formula & symmetry & theory & result \\
\hline
Sc2VTe5 & C2/c & r2SCAN+rVV10 & cell volume per atom 28.5 Å³/atom \\
rhombohedral Fe$_9$Ge$_4$Mn$_4$Nb$_4$Os$_3$ & R3, No. 146 & r2SCAN+rVV10 & computed electronic band gap 0.00 eV \\
Cs2ZnMn2TeF6 & C2221 & HSE06 & computed smallest valence-to-conduction band separation at the same k-point 3.46 eV \\
orthorhombic Cs$_3$Sn$_4$Tl$_2$ & Immm, No. 71 & r²SCAN & E$_{form}$ -0.25 eV per atom \\
monoclinic Sb$_3$SnSrY & Pm, No. 6 & r²SCAN & total magnetic moment per atom 0.00 Bohr magnetons per atom \\
orthorhombic Cr$_3$Sn$_5$Y$_2$ & Imma, No. 74 & r²SCAN & total magnetic moment per atom 0.00 Bohr magnetons per atom \\
triclinic NbO$_3$Sc & P1, No. 1 & r²SCAN & cell volume per atom 11.6 Å³/atom \\
CdAl3Sb5 & P21 & r²SCAN & D$_{calc}$ 4.68 g/cc; energy relative to the most stable decomposition products 5 meV atom⁻¹; crystal binding energy relative to isolated atoms 2.93 eV per atom \\
monoclinic NiTiW$_2$ & P2$_1$/m, No. 11 & r²SCAN & E$_{form}$ -0.20 eV per atom \\
monoclinic GeInNi & P2$_1$/m, No. 11 & r²SCAN & D$_{calc}$ 7.54 g/cc; energy relative to the most stable decomposition products 54 meV atom⁻¹; crystal binding energy relative to isolated atoms 3.78 eV per atom; N(E$_F$) 0.40 per eV per atom \\
Ni7Mn23O40 & P-1 & r2SCAN+U & E$_{form}$ -1.87 eV per atom \\
monoclinic BaMn$_2$O$_{14}$Si$_4$Sr$_2$ & C2, No. 5 & r2SCAN+U & G 46 GPa; E 121 GPa \\